Computed values

We ran DFT-r2SCAN on tetragonal SrNiN in P42/mmc and found that its density is 5.36 g/cm³ and its cohesive energy is 4.38 eV/atom.
We ran DFT-r2SCAN on triclinic BaSrLaBiO6 in P-1 and found that its shear modulus is 51 GPa and its Young's modulus is 133 GPa.
We ran DFT-HSE06 on rhombohedral Mg4Se3S in R3m and found that its computed least direct gap is 3.63 eV, its density is 2.98 g/cm³ and its energy above competing phases is 18 meV/atom.
We ran DFT-HSE06 on trigonal LaRhTeO6 in P-31c and found that its computed band gap is 4.15 eV.
When Ca2GaGe in Amm2 is calculated with DFT-r2SCAN, the volume is 25.4 Å³ per atom.
When xifengite (Fe5Si3) is calculated with r2SCAN+DMFT at 600 K with a fixed double counting, the resistivity's change with a tenth of the assumed scattering rate is 13 % and the paramagnet's electronic thermal conductivity at 600 K by DMFT is 7.4 W/(m K).
We ran DFT-r2SCAN on Sc5Ir4Si10 in P4/mbm and found that its shear modulus is 65 GPa and its Young's modulus is 171 GPa.
When natisite-type Li2TiGeO5 is calculated with r2SCAN+U, the shear modulus is 57 GPa and the Young's modulus is 144 GPa.
We ran DFT-r2SCAN on monoclinic Bi5Ga2O12 in C2/m and found that its ratio of the second-greatest to the greatest of the three principal plasma energies is 0.55, its share of sunlight that a flat surface absorbs is 79 %, its transmittance of daylight through a film 10 nm thick is 65 %, its plasmonic quality −ε1/ε2 at 633 nm is 0.00, its reflectance at 633 nm is 24 % and its contrast of the reflectance between polarisations at 633 nm is 7 points.
We ran DFT-r2SCAN on CaMnSe2 in R-3m and found that its volume is 23.0 Å³ per atom.
We ran r2SCAN+U on AgCuF4 in P21/c and found that its density is 5.19 g/cm³ and its energy above competing phases is 19 meV/atom.
We ran r2SCAN+rVV10 on the (211) facet of tetragonal CaAc2Ge2 in P4/mbm and found that its surface energy is 1.08 J/m².
When the (010) facet of double perovskite Ca2FeMoO6 is calculated with DFT-r2SCAN, the work function is 4.37 eV.
When CuHg2InS4 in Pmn21 is calculated with DFT-r2SCAN, the density is 6.24 g/cm³, the energy above competing phases is 15 meV/atom, the cohesive energy is 2.80 eV/atom and the states at Fermi level is 0.00 per eV per atom.
When monoclinic LaTaN3 in C2/m (temperature: 300, grain: 20) is calculated with Boltzmann equation in r2SCAN, the mean lattice thermal conductivity at 300 K by the Boltzmann equation in r2SCAN is 8.17 W/(m K), the lattice thermal conductivity in its worst direction at 300 K by the Boltzmann equation in r2SCAN is 6.62 W/(m K), the ratio of the best direction's lattice thermal conductivity to the worst's at 300 K by the Boltzmann equation in r2SCAN is 1.51, the mean width of the phonons, as a share of their frequency, at 300 K by the Boltzmann equation in r2SCAN is 1.85 %, the share of the lattice thermal conductivity that is tunnelling between modes at 300 K by the Boltzmann equation in r2SCAN is 3.19 % and the mean lattice thermal conductivity in r2SCAN at 300 K in grains of 20 nm is 3.33 W/(m K).
When monoclinic Ca2Mn3O8 in C2/m is calculated with Slack's formula on r2SCAN+U's elastic constants, the lattice thermal conductivity at 300 K by Slack's formula is 7.3 W/(m K).
When Mg2CdTe3 in Cc is calculated with DFT-r2SCAN, the shear modulus is 14 GPa and the Young's modulus is 37 GPa.
When orthorhombic Y2CuS in Cmcm is calculated with anisotropic Eliashberg theory in r2SCAN, the superconducting temperature by anisotropic Eliashberg theory in r2SCAN, with any correction for spin-orbit coupling is 0.1 K.
When alpha-SrSiO3 is calculated with Meep, on r2SCAN with the gap of HSE06, the wire-grid extinction ratio at 193 nm is 0.0 dB and the wire-grid transmittance at 193 nm is 96 %.
We ran r2SCAN+rVV10 on monoclinic AgCdInSe3 in Cm and found that its bulk modulus is 53 GPa.
We ran DFT-r2SCAN on trigonal Tl2TiF6 in P-3m1 and found that its net moment is 0.00 μB per atom.
When orthorhombic InSbSe in Pnma (temperature: 600, bands: hse06, carriers: holes, doping: 19) is calculated with phonons at Γ and the response to a field (r2SCAN+rVV10), the static permittivity, as AMSET was given it is 13.4 and the polar phonon's effective energy is 19 meV.
We ran DFT-r2SCAN on orthorhombic Ca3Mo2O7 in Cmc21 and found that its bulk modulus is 157 GPa.
When the (121) surface of Nb4V2Si5 in Ibam is calculated with DFT-r2SCAN, the surface energy is 2.38 J/m².